Simulation summary

Q: What does r2SCAN+rVV10//rev-vdW-DF2 give for the reaction SiH3Br* → SiH3* + Br* on Mo(111) (remark: the same calculation in rev-vdW-DF2 missed its lab check; it probably has a faster way to split; no saddle was found on the path)?
A: The barrier along the proposed path, relative to the adsorbed reactant is 0.01 eV and the barrier along the proposed path, relative to the gas-phase reactant is -2.32 eV.

Q: What does r²SCAN give for interstitial H in zinc-blende SiGe (F-43m) (an ordered alloy, net spin 0 μB at charge +1 and 1 μB at charge 0, in a metastable form at charge 0) (remark: one charge is never the lowest (negative U); such energies were too low in their lab check)?
A: The vertical PL energy, conduction band electron captured by the defect at q = +1 is 0.16 eV, the vertical photoionisation energy for electron release from charge state 0 is 0.26 eV, the Eem^vert (h⁺ capture, initial q = 0) is 0.51 eV and the vertical excitation energy from the VBM to the defect level, initial charge state +1 is 0.61 eV.

Task: estimate the rev-vdW-DF2 result for PF2 adsorbed on Al/Ni-terminated NiAl(110).
Answer: minimum adsorbate–surface P–Ni distance 2.15 Å, minimum adsorbate–surface P–Al distance 2.74 Å and F–P bond length in the adsorbate 1.62 Å

Q: What does RPBE//rev-vdW-DF2 give for CNH₂(a) → NH₂(a) + C(a), Al₃Ti(110), Al termination (remark: not checked against measurements)?
A: The reaction energy with each species adsorbed separately is -0.62 eV.

Q: What does transition-state theory on rev-vdW-DF2//r2SCAN+rVV10 give for the reaction SiH2Br2(g) → SiH2Br* + Br* (dissociative adsorption) at two bonded surface atoms (bare Si and bare Si) on otherwise H-passivated Si(110) surface (1.25 nm² supercell) (remark: r2SCAN+rVV10 missed its lab check on barriers)?
A: The decadic logarithm of the rate of passage over the barrier (s⁻¹ per empty site) starting from gas at 1 Torr and 400 °C is 3.8, the decadic logarithm of the rate of passage over the barrier (s⁻¹ per empty site) starting from gas at 1 Torr and 600 °C is 3.1, the decadic logarithm of the rate of passage over the barrier (s⁻¹ per empty site) starting from gas at 1 Torr and 800 °C is 2.7 and the decadic logarithm of the rate of passage over the barrier (s⁻¹ per empty site) starting from gas at 1 Torr and 1000 °C is 2.5.

Q: What does rev-vdW-DF2 give for an ordered monolayer of the phosphonic acid C18H39O3P (R-PO(OH)2 → RPO3* + H2, R = octadecyl) on bare TiN(100) surface (remark: not checked against measurements; a small difference, which magnifies errors)?
A: The ΔE per added molecule (3.20 → 3.74 molecules/nm², ΔE < 0 favorable) is -2.3 eV.

Task: estimate the optB88-vdW//rev-vdW-DF2 result for CCHCHCHCHC(a) → CCHCHCCHC(a) + H(a) on the Ru(101̄1) facet (remark: the same calculation in rev-vdW-DF2 missed its lab check).
Answer: ETS − EIS, with the adsorbed reactant as initial state 0.28 eV

Q: What does r2SCAN+rVV10 give for lone cesium atom on a free-standing one-layer 1H-MoS₂ membrane with one missing S atom in the top face (remark: this method missed its lab check)?
A: The E_bind at the most favourable binding site, free-atom reference, positive when bound is 3.29 eV, the transition-state energy relative to the isolated atom, for passage through the sheet is 8.69 eV, the energy change on moving one Cs atom from the bulk to its most stable site is -2.52 eV, the transition-state energy for passing through the sheet, relative to bulk Cs is 9.46 eV, the energy of the most strongly bound site measured from the adatom state on the pristine sheet is -1.12 eV and the ΔETS for passing through the sheet (ref. adatom on pristine sheet) is 10.86 eV.

Task: estimate the RPBE//rev-vdW-DF2 result for the reaction Co(EtCp)2* + H* → Co(EtCp)* + EtCpH* on Si-terminated CoSi2(111) (EtCpH: 1-ethylcyclopentadiene) (remark: the path may rise further; only an estimate, as no saddle converged).
Answer: E_act vs. separately adsorbed reactants 2.42 eV

Task: estimate the transition-state theory on rev-vdW-DF2//r2SCAN+rVV10 result for the reaction O-H* + Ru(EtCp)2 → O-Ru(EtCp)* + EtCpH (Ru(EtCp)2 = bis(ethylcyclopentadienyl)ruthenium) at a full inhibitor layer of octylphosphonic acid (bound by OctPO3H2 + OH* → PC8H18O3* + H2O; 0.7 per nm²) on methylated amorphous SiO2 (a model of SiOCH), with 2.8 Si-CH3 and 1.4 OH per nm² (1.45 nm² cell, gas at 10 Pa) (remark: not checked against measurements; one patch of a glass that a learned potential made; the slab may have a lower form; with estimated vibrations).
Answer: base-10 logarithm of the unimolecular rate constant from the adsorbed state in s⁻¹ at 250 °C -8.9

Task: estimate the HSE result for a Si vacancy near the interface of HfO2 on Si(001) (3.1 Å into the Si from interface 1, the upper (001) face of Si against HfO2, at a site bonded to 4 Si) (remark: one site in one model; includes a wider rearrangement of the stack; the carrier is trapped on other atoms nearby; this method missed its lab check; includes rebonding).
Answer: defect level for the vertical transition from charge 0 to +1, measured from the silicon valence band edge 0.44 eV, reorganisation energy released in charge state +1 after vertical charge transition from 0 0.33 eV and configuration coordinate displacement ΔQ for the +1/0 transition 8.6 amu^½ Å

Q: What does r2SCAN+rVV10 give for Y/F co-substituted anatase TiO₂ with 2 Y on the Ti sublattice and 2 F on the O sublattice per 8 f.u. (most stable ordering identified (P1̄), optimized at zero stress, undistorted anatase axes labeled so that a ≤ b) (remark: not checked against measurements; the anatase cell is partly reconstructed)?
A: The lattice parameter along the a axis is 3.661 Å, the b-axis length is 3.741 Å, the c lattice parameter is 10.804 Å, the cell volume per formula unit is 36.53 Å^3 and the largest absolute difference between a cell angle and 90° is 9.0 °.

Q: What does transition-state theory on r2SCAN+rVV10 give for one CO2 molecule in low-k organosilicate glass (SiCOH) with a 1:1 CH3:Si ratio (Si₂₂C₂₂O₃₃H₆₆ supercell) (at the limiting aperture of a single model cell, centered 1.13 Å from the closest atom of the undeformed glass, with a nearest contact of 2.30 Å from diffusant O to network H) (remark: not checked against measurements; the glass is a bond-switching model; uncertain by an order of magnitude or more; a real film may be far more permeable)?
A: The cell-specific log10 permeability (mol/(m s Pa), dilute gas, T = 25 °C) is -22.5, the cell-specific log10 permeability (mol/(m s Pa), dilute gas, T = 200 °C) is -19.9 and the cell-specific log10 permeability (mol/(m s Pa), dilute gas, T = 400 °C) is -18.5.

Task: estimate the HISS result for a-InGaZnO (In:Ga:Zn = 2:3:1) with one O atom replaced by N (O site, original bond lengths 1.98 Å (Ga) and 2.14, 2.20, 2.28 Å (In)) (remark: a learned potential made the glass; not checked against measurements, and a related check on crystals missed; one site in one model).
Answer: E_CBM - E(+1/-1) 1.20 eV and E(+1/-1) - E_VBM 2.21 eV

Q: What does r2SCAN+rVV10 give for w-GaN:Y with Y at 33.3% of cation sites ((0001)-oriented film at +1% biaxial strain, single Ga₃₂Y₁₆N₄₈ special quasirandom structure) (remark: this method missed its lab check)?
A: The ε∞ (E ⊥ c) is 6.07 and the ε∞,∥ is 6.06.

Q: What does PBE0-D3(BJ) give for the gas-phase reaction NiBr2 → NiBr + Br?
A: The DH_298 (bond dissociation enthalpy) is 311.7 kJ mol⁻¹ and the ΔS of reaction at T = 298 K and p = 1 bar is 124 J/(mol K).

Q: What does r2SCAN+rVV10 on rev-vdW-DF2 geometries give for an ordered monolayer of the thiol C18H38S (R-SH → RS* + H*, R = octadecyl, H* on a surface anion) on bare rutile SnO2(110) (remark: this kind of calculation missed its lab check; sensitive to the slab's thickness; at one density or more, the slab's gap closes, so charge may pass between its sides)?
A: The optimal packing density among 2.33, 3.11 and 4.66 (lowest energy per molecule) is 2.33 molecules/nm².

Task: estimate the scalar-relativistic MP2 result for an isolated system of one neutral oxygen atom and one neutral calcium atom (lowest electronic state found, head-on collision, vs. center-of-mass energy) (remark: not checked against measurements; less sure, as one determinant describes the pair poorly).
Answer: apsis of the collision at 100 eV 0.747 Å

Task: estimate the PBEsol ΔSCF on r2SCAN geometries result for a missing Hf atom in ordered Hf₀.₅Zr₀.₅O₂ (Pc) (polar orthorhombic phase, Hf and Zr in alternate (001) planes, charge -4, atom: Hf with 7 O at 2.05 to 2.23 Å, 3.5 Å from the defect) (remark: such values missed their lab check, which had only other elements; the frozen core may make Hf's shifts 10 to 20% too large).
Answer: binding-energy shift of the Hf 4f photoemission peak from its position in the defect-free material -0.76 eV

Q: What does LAK on r2SCAN geometries give for an O atom (bonded to 1 Ga and 2 Zn; 3.31 Å from the defect) at an O vacancy (charge +2; the missing O was bonded to 1 Ga and 2 Zn; nearest metals Ga at 2.0 Å, Ga at 3.0 Å, Zn at 3.0 Å, Zn at 3.0 Å and Ga at 3.1 Å) in InGaZnO₄ quenched into the amorphous state at 270 K ps⁻¹ (remark: such values missed their lab check; a learned potential made the glass; includes a lasting rearrangement of the glass)?
A: The C_Q (e²qQ/h) of ¹⁷O is 5.35 MHz.

Task: estimate the r2SCAN on HSE06 geometries result for O on C's site in C (Fd-3m) (charge +1, spin 1/2, about C3v symmetry, nucleus: C with 4 C at 1.53 to 1.55 Å, 2.32 Å from the atom with the most spin, mean of 3 alike) (remark: in a test radical the isotropic part was over 25% off the all-electron value).
Answer: isotropic ¹³C hyperfine coupling constant 42.4 MHz and dipolar part of the ¹³C hyperfine interaction, (A∥ − A_iso)/2 4.73 MHz

Q: What does DD-r2SCAN give for a vanadium atom occupying a Si lattice site in 4H-SiC (at a cubic (k) Si lattice site, total spin moment 0 μB in the +1 charge state and 1 μB in the 0 charge state) (remark: such values missed their lab check)?
A: The vertical PL energy, conduction band electron captured by the defect at q = +1 is 1.94 eV, the vertical photoionisation energy for electron release from charge state 0 is 2.66 eV, the Eem^vert (h⁺ capture, initial q = 0) is 0.84 eV and the vertical excitation energy from the VBM to the defect level, initial charge state +1 is 1.56 eV.

Task: estimate the HSE06 at r2SCAN's lattice result for Ca on Al's site next to interstitial H in alpha-Al2O3 (R-3c) (charge +1, C1 symmetry, local vibrational mode: the highest of 3, mainly a stretch of O-H) (remark: rough, as the stretch pulls hard on its neighbours).
Answer: harmonic vibrational wavenumber 3256 cm⁻¹

Task: estimate the GGA-PBEsol result for WC-type TaN (DFT-r2SCAN optimised crystal structure) (remark: its Fermi surface is small, so slight doping could change this greatly).
Answer: ballistic conductance per unit area across the (0001) plane 0.0314 ×10¹⁵ S/m², ballistic conductance per unit area across the (101̄0) plane 0.0452 ×10¹⁵ S/m², ballistic conductance per unit area across the (112̄0) plane 0.0453 ×10¹⁵ S/m² and ballistic conductance per unit area across the (101̄1) plane 0.0403 ×10¹⁵ S/m²

Q: What does r2SCAN+rVV10 give for polar orthorhombic (Pca21) ZrO₂ with Sc on 6.25% of the cation sites and compensating vacancies on 1.56% of the O sites ((001)-oriented film at -1% biaxial strain, single Zr₃₀Sc₂O₆₃ special quasirandom structure)?
A: The volume/cation is 33.44 Å^3, the average polar anion displacement relative to the fluorite structure is 0.279 Å and the mean biaxial stress (tension positive) is -4.6 GPa.

Q: What does HSE06 on r2SCAN geometries give for an In atom (neighbours O at 2.09, 2.12, 2.12, 2.15 and 2.24 Å; nearest metal Zn at 2.95 Å; 2.34 Å from the defect) at an O vacancy (charge +2; the missing O was bonded to 2 In and 2 Zn; nearest metals Zn at 1.9 Å, In at 2.2 Å, In at 2.3 Å, Zn at 2.6 Å and Ga at 3.2 Å) in a-InGaZnO (In:Ga:Zn = 5:1:6) (remark: such values missed their lab check, which had only other elements; a learned potential made the glass; the sign means little, as η is near 1)?
A: The nuclear quadrupole interaction constant C_Q(¹¹⁵In) is -184 MHz and the quadrupole asymmetry parameter η is 0.94.

Q: What does DD-r2SCAN give for a N atom occupying an O lattice site in monoclinic ZrO₂ (ground-state structure at each charge state q) (remark: the supercell may bias an open shell's anisotropy; not checked against measurements)?
A: The gradient of formation energy against tensile biaxial strain, (001) plane, charge +4, p-type limit (EF at VBM) is 26 meV/% and the linear coefficient of E_f(ε) for uniaxial stress in the [100] direction, ε > 0 in tension, charge state +4, εF at the VBM is 11 meV/%.

Q: What does HSE06 on r2SCAN+rVV10 geometries give for (Sc, Ta) co-doped monoclinic Hf₀.₅Zr₀.₅O₂ (P21/c) with 12.5% Sc and 12.5% Ta on the cation sites (unstressed, disorder represented by a single Hf₁₂Zr₁₂Sc₄Ta₄O₆₄ quasirandom cell) (remark: not checked against measurements)?
A: The highest occupied level relative to that of the polar Pca2_1 phase, aligned at the anions is 0.01 eV and the ΔEC relative to the polar Pca21 phase (aligned at the anions) is -0.22 eV.

Task: estimate the PBE0-D3(BJ)/SMD//B3LYP-D4 result for the aqueous oxidation of the Si-Si bond of SiH3-SiH3 (a cluster model of silicon) by H2O2 with HF (3 further explicit waters, etchant at 1 mol/L, its parts already together, one-step oxidation) (remark: this method missed its lab check; the change with temperature is unreliable).
Answer: log₁₀(k_TST/s⁻¹) per bond (80 °C, [preassociated etchant] = 1 M) -5.8

Task: estimate the ωB97M-V//ωB97X-D3(BJ) result for the gas-phase dissociative electron attachment e⁻ + VBr2 → VBr⁻ + Br (remark: not checked against measurements; a ground state's spin is unsure).
Answer: thermochemical threshold at 0 K 2.77 eV

Q: What does LAK on r2SCAN geometries give for an O atom (bonded to 2 In and 2 Zn at 1.95 to 2.19 Å) in amorphous In-Zn oxide (In:Zn = 5:1) (defect-free, quenched sample 2) (remark: such values missed their lab check; a learned potential made the glass)?
A: The C_Q (e²qQ/h) of ¹⁷O is 2.04 MHz.

Task: estimate the ωB97M-V//ωB97X-D3(BJ) result for gaseous BF(OH2) (name: aquafluoroboron) (remark: not checked against measurements).
Answer: anion VDE (anion is a weakly bound complex of fragments) 1.30 eV